formula, space group, system, theory, N(E) within ~0.4 eV of E_F [states/eV per atom]
Mo3SnS7Te, P3m1, "Sb substituting for Mo (site 1 of 3), 16.7% Sb", HISS, 0.081